Calculated properties

crystal	space group	system	functional	remark	E_surf [J m-2]
AlSrSiN₃(010) slab	Cc, #9	-	DFT (r2SCAN)	-	1.49
Bi₅Sn₂Na₄(001) slab	P2/m, #10	-	r2SCAN+rVV10	perhaps lowered by a distortion	0.30
Hf2Ni2P3	C2/m	(20-3) surface, no spin	DFT (r2SCAN)	-	1.26
TiCu5	F-43m	(331) surface	DFT (r2SCAN)	-	1.81
Ta₄Ca₅O₁₅(01-12) slab	P-3c1, #165	-	DFT (r2SCAN)	perhaps lowered by a distortion	1.02
Mg₂Cu₃SbO₆(11-20) slab	R-3c, #167	-	DFT (r2SCAN)	-	1.10
A15 GaNb₃(211) slab	-	-	DFT (r2SCAN)	-	2.03
BiNaCs₂Cl₆(331) slab	Fm-3m, #225	-	r2SCAN+rVV10	perhaps lowered by a distortion	0.32
Ba2YInSe5	Cmc21	(010) surface	DFT (r2SCAN)	-	0.39
BaZr4S8	R-3m	(0001) surface	DFT (r2SCAN)	-	0.34
Mo₂FeTlO₈(0001) slab	P-3m1, #164	-	DFT (r2SCAN)	-	0.19
YAuO2	P63/mmc	(20-21) surface	DFT (r2SCAN)	may be polar	1.04
ordered CdSn₀.₅Si₀.₅As₂(103) slab	I-4, #82	-	r2SCAN+rVV10	-	0.81
Al₃YN₄(11-1) slab	Cm, #8	-	DFT (r2SCAN)	-	1.44
Bi₂Ca₄O₉(0001) slab	P-3c1, #165	-	DFT (r2SCAN)	-	0.87
In₄BaSe₇(111) slab	Pmn2₁, #31	-	r2SCAN+rVV10	perhaps lowered by a distortion	0.55
HgGeP₂O₈(10-1) slab	C2/m, #12	-	DFT (r2SCAN)	-	0.60
Pb₂Rh(321) slab	I4/mcm, #140	-	DFT (r2SCAN)	-	0.62
Y₅Ge₂Te₂(100) slab	Cmce, #64	-	r2SCAN+rVV10	-	0.60
Pd₂MnAs(111) slab	Fm-3m, #225	-	DFT (r2SCAN)	perhaps lowered by a distortion	0.96
Sm5Ir2Tl	I4/mcm	(103) surface	DFT (r2SCAN)	-	1.00
ordered ZnTe₀.₈S₀.₂(11-21) slab	P3m1, #156	-	r2SCAN+rVV10	-	0.41
wollastonite (CaSiO₃)	P-1, #2	(10-1) face	DFT (r2SCAN)	-	0.89
Ti₆CSe₂(11-20) slab	P-62m, #189	-	DFT (r2SCAN)	-	1.24